Computed values

formula; system; theory; remark; result
bare anatase-phase TiO2 (101) substrate; "surface Ti atom (bonded to 5 O, and to N of the adsorbate; 0.7 Å below the adsorbate-free surface's top heavy atom) beside intact adsorbed benzotriazole, adsorption density 0.86 nm⁻²"; r²SCAN ΔSCF on r²SCAN+rVV10 geometries; "its lab check passed, but had no case like this; its calibration, in a metal, may not carry over; less sure, as electrons probably drifted into a level that the hole pulls down; less sure for a transition metal in a compound"; E_B(Ti 2p3/2) (adsorbate-free surface E_vac = 0, calibrated to one experimental line) 463.37 eV
AlN(0001), with three F for every four top Al atoms; Ti atom (bonded to 4 Cl, and to 2 F of the surface) of intact adsorbed TiCl4, coverage 1.00 per nm²; PBEsol ΔSCF on r²SCAN+rVV10 geometries; "its lab check passed, but had no case like this; the slab has an unscreened polarization field; the slab's own field lowers the top's lines by roughly 0.55 eV against the substrate's; its calibration, in a metal, may not carry over; a bond of the surface opens; less sure, as electrons probably drifted into a level that the hole pulls down; less sure for a transition metal in a compound"; E_B(Ti 2p3/2) (adsorbate-free surface E_vac = 0, calibrated to one experimental line) 464.43 eV
clean (100)-oriented TiN surface; "surface Ti atom (bonded to 5 N, and to Cl of the adsorbate; 0.1 Å below the adsorbate-free surface's top heavy atom; one of 2 alike) beside intact adsorbed AlMeCl2, adsorption density 0.86 nm⁻²"; RPBE ΔSCF on r²SCAN+rVV10 geometries; "its lab check passed, but had no case like this; its calibration, in a metal, may not carry over"; Ti 2p3/2 BE (vs. E_F, one-point calibration to experiment) 454.80 eV
clean Ru(0001); Ti atom (bonded to 4 I, and to Ru of the surface) of intact adsorbed TiI4, adsorption density 0.99 nm⁻²; PBEsol ΔSCF on r²SCAN+rVV10 geometries; "its lab check passed, but had no case like this; partly dissociated, with a bond stretched by over 18%; its calibration, in a metal, may not carry over; at best metastable, as a reacted form is lower; less sure for a transition metal in a compound"; Ti 2p3/2 BE (vs. E_F, one-point calibration to experiment) 454.25 eV
clean C54 TiSi2(001) surface; "surface Ti atom (bonded to 8 Si, and to N of the adsorbate; 0.1 Å above the adsorbate-free surface's top heavy atom) beside intact adsorbed W(NtBu)2(NMe2)2, adsorption density 0.64 nm⁻²"; PBEsol ΔSCF on r²SCAN+rVV10 geometries; "its lab check passed, but had no case like this; the thin slab distorts; the surface is metastable, as it has a lower form; partly dissociated, with a bond stretched by over 18%; its calibration, in a metal, may not carry over; a bond of the surface opens"; Ti 2p3/2 BE (vs. E_F, one-point calibration to experiment) 454.02 eV
orthorhombic Hf0.5Zr0.5O2 between TiN(111) electrodes; "Ti atom (bonded to 2 O at 1.97 to 2.21 Å, 3 N at 1.99 to 2.10 Å and 1 F at 2.22 Å; bonded to the added F; in the electrode's outer plane that the polarization points towards) at interstitial F (1.1 Å outside the electrode's outer plane that the polarization points towards) in a stack"; PBEsol ΔSCF on r²SCAN geometries; "atoms' shifts narrowly missed their lab check; one small model of the interface; the stack's own moments are left out"; "Ti 2p3/2 core-electron binding energy (CEBE) from the Fermi level, with one-line calibration to experiment 455.34 eV; Ti 2p CLS vs. the average BE in the defect-free electrode interior -0.23 eV; Ti 2p initial-state shift with respect to the average binding energy in the electrode interior of the defect-free stack -0.21 eV; final-state contribution to the Ti 2p core-level shift relative to the mean line inside the electrode without the defect -0.02 eV"